Simulation summary

crystal	method	remark	nearest-neighbor Re distance at the lowest-energy site [Å]	vertical adatom height in the most favourable adsorption site, referenced to the clean surface's outermost atom [Å]	Bader charge at the most stable site [e]	absolute Hirshfeld spin moment of the adatom at its most stable site [Bohr magnetons]	ΔE(hcp − fcc) [eV]
single Cu adatom on a single pseudomorphic layer of Re on Ru(0001)	r2SCAN+rVV10	the added element's arrangement is assumed	2.53	2.00	0.03	0.00	-0.061